{"formula": "orthorhombic ordered Ba₀.₅Sr₀.₅PbO₃", "sg": "Cmmm, orthorhombic", "xc": "GGA-PBE", "density [g/cm³]": 7.671, "mean distance to the nearest neighbour [Å]": 2.297, "lattice constant a [Å]": 8.475, "lattice constant b [Å]": 8.519, "lattice constant c [Å]": 4.409, "mean distance from the Pb site to its 6 nearest neighbours [Å]": 2.198}
{"formula": "hexagonal CdIn₂GeO₆", "sg": "P-6m2, hexagonal", "case": "at the lattice parameters of CuIn₂GeO₆", "xc": "GGA-PBEsol", "density of states within about 0.2 eV of the Fermi level [states/eV per atom]": 0.081}
{"formula": "Bi4AsO4Br", "sg": "C2/m", "xc": "GGA-PBE", "volume [Å³/atom]": 20}
{"formula": "tetragonal Sr₂MnVO₆", "sg": "P4/mmm, tetragonal", "xc": "GGA-PBEsol", "density of states within about 0.2 eV of the Fermi level [states/eV per atom]": 0.205, "spin polarisation near the Fermi level [%]": -25.13, "largest spin moment on one atom [μB]": 2.687}